First-principles data

ZrO₂ in the tetragonal P42/nmc structure with Y replacing 3.12% of the cations and Cl replacing 1.56% of the anions, stress-free, one quasi-random Zr31YO63Cl cell by DFT-PBEsol (remark: not checked against measurements) => shortest edge of the pseudocubic cell 5.104 Å, middle edge of the pseudocubic cell 5.106 Å, longest edge of the pseudocubic cell 5.227 Å
Eu-doped antipolar orthorhombic Pbca Hf₀.₅Zr₀.₅O₂ with 12.5% Eu on the cation sites and 3.12% charge-compensating O vacancies on the O sites, stress-free, one quasi-random Hf14Zr14Eu4O62 cell by DFT (r2SCAN) (remark: not checked against measurements) => shortest edge of the pseudocubic cell 5.089 Å, middle edge of the pseudocubic cell 5.153 Å, longest edge of the pseudocubic cell 5.283 Å
ZrO₂:La (Pca2₁, 6.25% cation-site substitution, 1.56% of O sites vacant for charge balance), clamped to the polar phase's (111) plane at -2% biaxial strain, in its own lowest orientation, one quasi-random Zr30La2O63 cell by DFT (r2SCAN) (remark: not checked against measurements) => shortest edge of the pseudocubic cell 5.086 Å, middle edge of the pseudocubic cell 5.123 Å, longest edge of the pseudocubic cell 5.272 Å
polar Pca2₁ ZrO₂ with cation-site fractions of 6.25% Y and 6.25% Nb, clamped to the polar phase's (001) plane at +2% biaxial strain, in its own lowest orientation, one quasi-random Zr28Y2Nb2O64 cell by DFT (r2SCAN) (remark: not checked against measurements) => shortest edge of the pseudocubic cell 5.027 Å, middle edge of the pseudocubic cell 5.182 Å, longest edge of the pseudocubic cell 5.398 Å
non-polar orthorhombic (Pbcn) HfO₂ with uncompensated vacancies on 3.12% of the O sites, clamped to the polar phase's (111) plane at +2% biaxial strain, in its own lowest orientation, Hf32O62 cell by r²SCAN+rVV10 (remark: not checked against measurements) => shortest edge of the pseudocubic cell 4.994 Å, middle edge of the pseudocubic cell 5.163 Å, longest edge of the pseudocubic cell 5.515 Å
O-deficient, Ba-doped monoclinic Hf₀.₅Zr₀.₅O₂ (P21/c), 6.25% of cation sites holding Ba and 3.12% of O sites empty for charge neutrality, clamped to the polar phase's (001) plane at 0% biaxial strain, in its own lowest orientation, one quasi-random Hf15Zr15Ba2O62 cell by DFT (LDA) (remark: not checked against measurements) => shortest edge of the pseudocubic cell 4.992 Å, middle edge of the pseudocubic cell 5.239 Å, longest edge of the pseudocubic cell 5.240 Å
Li-doped antipolar orthorhombic Pbca HfO₂ with 6.25% Li on the cation sites and 4.69% charge-compensating O vacancies on the O sites, stress-free, one quasi-random Hf30Li2O61 cell by r²SCAN+rVV10 (remark: not checked against measurements) => shortest edge of the pseudocubic cell 4.978 Å, middle edge of the pseudocubic cell 5.086 Å, longest edge of the pseudocubic cell 5.203 Å
nonpolar orthorhombic Pbcn polymorph of Hf₀.₇₅Zr₀.₂₅O₂ at an Ba cation fraction of 3.12% and a compensating O-vacancy site fraction of 1.56%, stress-free, one quasi-random Hf23Zr8BaO63 cell by r²SCAN+rVV10 (remark: not checked against measurements) => shortest edge of the pseudocubic cell 4.967 Å, middle edge of the pseudocubic cell 5.203 Å, longest edge of the pseudocubic cell 5.653 Å
antipolar orthorhombic (Pbca) ZrO2 with V on 6.25% of the cation sites and N on 3.12% of the anion sites, stress-free, one quasi-random Zr30V2O62N2 cell by r²SCAN+rVV10 (remark: not checked against measurements) => shortest edge of the pseudocubic cell 5.014 Å, middle edge of the pseudocubic cell 5.072 Å, longest edge of the pseudocubic cell 5.242 Å
antipolar Pbca-HfO₂ with 6.25% of the host cations replaced by tin, clamped to the polar phase's (111) plane at -2% biaxial strain, in its own lowest orientation, one quasi-random Hf30Sn2O64 cell by r²SCAN+rVV10 (remark: not checked against measurements) => shortest edge of the pseudocubic cell 4.959 Å, middle edge of the pseudocubic cell 5.013 Å, longest edge of the pseudocubic cell 5.183 Å
orthorhombic antipolar HfO₂ (space group No. 61, Pbca) containing aluminum on 6.25% and niobium on 6.25% of its cation sites, clamped to the polar phase's (001) plane at -2% biaxial strain, in its own lowest orientation, one quasi-random Hf28Al2Nb2O64 cell by r²SCAN+rVV10 (remark: not checked against measurements) => shortest edge of the pseudocubic cell 4.879 Å, middle edge of the pseudocubic cell 5.130 Å, longest edge of the pseudocubic cell 5.190 Å
antipolar Pbca-Hf₀.₅Zr₀.₅O₂ with 12.5% of the host cations replaced by titanium, clamped to the polar phase's (001) plane at +2% biaxial strain, in its own lowest orientation, one quasi-random Hf14Zr14Ti4O64 cell by r²SCAN+rVV10 (remark: not checked against measurements) => shortest edge of the pseudocubic cell 4.891 Å, middle edge of the pseudocubic cell 5.096 Å, longest edge of the pseudocubic cell 5.340 Å
Y-doped antipolar orthorhombic Pbca HfO₂ with 6.25% Y on the cation sites and 1.56% charge-compensating O vacancies on the O sites, clamped to the polar phase's (001) plane at -2% biaxial strain, in its own lowest orientation, one quasi-random Hf30Y2O63 cell by DFT (LDA) (remark: not checked against measurements) => shortest edge of the pseudocubic cell 4.893 Å, middle edge of the pseudocubic cell 5.090 Å, longest edge of the pseudocubic cell 5.204 Å
antipolar Pbca-HfO₂ with 12.5% of the host cations replaced by cerium, clamped to the polar phase's (001) plane at +2% biaxial strain, in its own lowest orientation, one quasi-random Hf28Ce4O64 cell by DFT (LDA) (remark: not checked against measurements) => shortest edge of the pseudocubic cell 4.930 Å, middle edge of the pseudocubic cell 5.133 Å, longest edge of the pseudocubic cell 5.322 Å
monoclinic (P21/c) HfO2 with Mg on 6.25% of the cation sites and Nb on 12.5% of the cation sites, stress-free, one quasi-random Hf26Nb4Mg2O64 cell by DFT (r2SCAN) (remark: not checked against measurements) => shortest edge of the pseudocubic cell 5.087 Å, middle edge of the pseudocubic cell 5.160 Å, longest edge of the pseudocubic cell 5.275 Å
antipolar orthorhombic (Pbca) HfO2 with Tm on 12.5% of the cation sites and compensating vacancies on 3.12% of the O sites, stress-free, one quasi-random Hf28Tm4O62 cell by DFT (LDA) (remark: not checked against measurements) => shortest edge of the pseudocubic cell 4.991 Å, middle edge of the pseudocubic cell 5.055 Å, longest edge of the pseudocubic cell 5.189 Å